DFT results

Ca-site Zr (Zr_Ca) (site 3 of 3) in 5H-CaAlSi (on 1 of 15 sublattice sites) was studied in GGA-PBEsol, where its electronic DOS in a window of about ±0.4 eV centered on the Fermi energy equals 0.326 states/eV per atom. A neutral Au-site vacancy (V_Au) (site 3 of 3) in PtAu3 in #25 (calculated in a cell of 32 atoms) was studied in OFR2, where its electronic DOS in a window of about ±0.4 eV centered on the Fermi energy equals 0.462 states/eV per atom. Hf2RePt in #65 was studied in HSEsol, where its electronic DOS in a window of about ±0.4 eV centered on the Fermi energy equals 0.368 states/eV per atom. A neutral Sc vacancy in Y2ScAs2 in P4/mbm (30-atom cell) was studied in GGA-PBEsol, where its electronic DOS in a window of about ±0.4 eV centered on the Fermi energy equals 0.702 states/eV per atom. Within HSE06, vanadium-site Ti (Ti_V) (site 1 of 3) in V3RuRh4 in #38 (on 1 of 12 sublattice sites) (remark: doubtful: the cells may be in different spin or electronic states, so their differences needn't come from the stated change) is found to have an electronic DOS in a window of about ±0.4 eV centered on the Fermi energy of 0.473 states/eV per atom and a total magnetization of the cell of 14.28 μ_B. Sc-site Ti (Ti_Sc) in ScNbAs in #129 (on 1 of 8 sublattice sites) was studied in r²SCAN+rVV10, where its electronic DOS in a window of about ±0.4 eV centered on the Fermi energy equals 0.541 states/eV per atom. Within r²SCAN+SOC, L12 NbRu3 is found to have an electronic DOS in a window of about ±0.4 eV centered on the Fermi energy of 1.061 states/eV per atom. Within rMS-RPBEl, a neutral Cr-on-Mn antisite in Cr3MnGa2 in P4mm (24-atom cell) is found to have an electronic DOS in a window of about ±0.4 eV centered on the Fermi energy of 0.725 states/eV per atom. Ni substituting for Fe (site 3 of 4) in Fe4Co in P-3m1 (12.5% Ni) was studied in GGA-PBEsol (remark: doubtful), where its electronic DOS in a window of about ±0.4 eV centered on the Fermi energy equals 1.341 states/eV per atom, its degree of spin polarisation around EF equals -4.28 %, its total magnetization of the cell equals 1.641 μ_B and its highest spin moment of any atom equals 1.419 μ_B. Os-site Ru (Ru_Os) in filled skutterudite NdOs4P12 (on 1 of 8 sublattice sites) was studied in HSE12, where its electronic DOS in a window of about ±0.4 eV centered on the Fermi energy equals 0.211 states/eV per atom, its degree of spin polarisation around EF equals -4.20 %, its total magnetization of the cell equals 6.618 μ_B and its highest spin moment of any atom equals 3.049 μ_B. Within r²SCAN, Ag5Cu4 in #107 is found to have an electronic DOS in a window of about ±0.4 eV centered on the Fermi energy of 0.278 states/eV per atom. Within GGA-PBEsol, Ta-site Ti (Ti_Ta) (next to 2 Ir and 6 W) in Ta4W3Ir in #47 (on 1 of 16 sublattice sites) is found to have an electronic DOS in a window of about ±0.4 eV centered on the Fermi energy of 0.533 states/eV per atom. Within rVV10, Te-site Bi (Bi_Te) (site 4 of 5) in Pt5S2Se3Te5 in #156 (on 1 of 15 sublattice sites) is found to have an electronic DOS in a window of about ±0.4 eV centered on the Fermi energy of 0.356 states/eV per atom. Within r²SCAN, SrCa3MgIn3 in #160 is found to have an electronic DOS in a window of about ±0.4 eV centered on the Fermi energy of 0.495 states/eV per atom, a Voigt–Reuss–Hill shear modulus of 20.97 GPa, a Young's modulus (Voigt–Reuss–Hill average) of 52.01 GPa, an E_mix (ref. Sr4MgIn3 and Ca4MgIn3, both R-3m) of 5.382 meV per atom, a Poisson's ratio νH in the Hill approximation of 0.240 and a polycrystalline P-wave velocity of 3.921 km s⁻¹. Within HSE06, Nb2Sn3Pb in #43 is found to have an electronic DOS in a window of about ±0.4 eV centered on the Fermi energy of 0.419 states/eV per atom and an E_mix (ref. NbSn2 and NbPb2, both Fddd) of 8.630 meV per atom. Within r²SCAN+D3(BJ)-ATM, Hf2Pt9Sb in #123 is found to have an electronic DOS in a window of about ±0.4 eV centered on the Fermi energy of 0.365 states/eV per atom.